Q: What does PBEsol (partly with r2SCAN force constants) + Boltzmann transport (3- and 4-phonon and isotope scattering) give for 4H-SiC (P6$_3$mc, no. 186) (4H phase, at 300 K, within the relaxation time approximation)?
A: The phonon frequency at 10% cumulative lattice thermal conductivity is 1.5 THz, the phonon frequency at 50% cumulative lattice thermal conductivity is 4.7 THz and the phonon frequency at 90% cumulative lattice thermal conductivity is 10 THz.

Q: What does PBEsol (partly with r2SCAN force constants) + T-matrix and Boltzmann transport give for S on O's site in alpha-Al2O3 (R-3c) (neutral, 1e20 defects/cm³, 300 K, relaxation-time approximation) (remark: the same calculation in r2SCAN missed its lab check)?
A: The phonon frequency at 50% cumulative lattice thermal conductivity is 4.3 THz and the MFP at the 50% point of the phonon thermal conductivity accumulation function is 59 nm.

Q: What does PBEsol (partly with r2SCAN force constants) + T-matrix and Boltzmann transport give for a substitutional Cd atom (CdC) in C (Fd-3m, no. 227) (q = -2, defect density 1×10²⁰ cm⁻³, RTA at 300 K, without phonon-carrier scattering) (remark: the same calculation in r2SCAN missed its lab check on dopants that give free carriers; from a small supercell, whose images affect the defect strongly)?
A: The phonon frequency at 50% cumulative lattice thermal conductivity is 12 THz and the MFP at the 50% point of the phonon thermal conductivity accumulation function is 140 nm.

Task: estimate the HSE06 (partly with r2SCAN force constants) + T-matrix and Boltzmann transport result for W on B's site in cubic BAs (F-43m) (charge -1, W relaxed off the site, like an interstitial beside a vacancy, no free-carrier scattering, 1e20 defects/cm³, 300 K, relaxation-time approximation) (remark: the same calculation in r2SCAN missed its lab check on dopants that give free carriers; rough, as its electronic state depends on the k-points; rough, as it relaxed to another structure than r2SCAN's; that move may be an artifact of one k-point).
Answer: phonon frequency at 50% cumulative lattice thermal conductivity 1.1 THz and MFP at the 50% point of the phonon thermal conductivity accumulation function 2300 nm

Q: What does r2SCAN + T-matrix and Boltzmann transport give for Y at the Zn position (YZn) in ZnInGaO$_4$ (R3m, no. 160) (single-mode RTA at T = 300 K, ordered approximant, net defect charge +1 e, 1×10²⁶ defects/m³, e-ph scattering omitted) (remark: this method missed its lab check on dopants that give free carriers; the defect's scattering is probably a little low; the real, disordered material conducts heat much less well)?
A: The phonon frequency at 50% cumulative lattice thermal conductivity is 1.5 THz and the MFP at the 50% point of the phonon thermal conductivity accumulation function is 200 nm.

Q: What does PBEsol (partly with r2SCAN force constants) + T-matrix and Boltzmann transport give for Pb on Mg's site in MgO (Fm-3m) (neutral, 1e20 defects/cm³, 300 K, relaxation-time approximation) (remark: the same calculation in r2SCAN missed its lab check)?
A: The phonon frequency at 50% cumulative lattice thermal conductivity is 6.7 THz and the MFP at the 50% point of the phonon thermal conductivity accumulation function is 18 nm.

Q: What does HSE06 (partly with r2SCAN force constants) + T-matrix and Boltzmann transport give for interstitial F in BN (F-43m) (charge +1, no free-carrier scattering, 1e20 defects/cm³, 300 K, relaxation-time approximation) (remark: the same calculation in r2SCAN missed its lab check on dopants that give free carriers; the defect's scattering is probably a little low; from a small supercell, whose images affect the defect strongly)?
A: The phonon frequency at 50% cumulative lattice thermal conductivity is 8.0 THz and the MFP at the 50% point of the phonon thermal conductivity accumulation function is 330 nm.

Q: What does PBEsol (partly with r2SCAN force constants) + T-matrix and Boltzmann transport give for Sb at the Ga position (SbGa) in zincblende GaAs (F-43m, no. 216) (q = +2, defect density 1×10²⁰ cm⁻³, RTA at 300 K, without phonon-carrier scattering) (remark: the same calculation in r2SCAN missed its lab check on dopants that give free carriers; the defect's scattering is probably a little low; the change in the bonds probably reaches beyond the atoms calculated; from a small supercell, whose images affect the defect strongly)?
A: The phonon frequency at 50% cumulative lattice thermal conductivity is 1.4 THz and the MFP at the 50% point of the phonon thermal conductivity accumulation function is 230 nm.

Q: What does r2SCAN + T-matrix and Boltzmann transport give for Sb at the P position (SbP) in zincblende InP (F-43m, no. 216) (charge state 0, defect concentration 1×10²⁰ cm⁻³, T = 300 K, within the RTA) (remark: this method missed its lab check)?
A: The phonon frequency at 50% cumulative lattice thermal conductivity is 1.2 THz and the MFP at the 50% point of the phonon thermal conductivity accumulation function is 260 nm.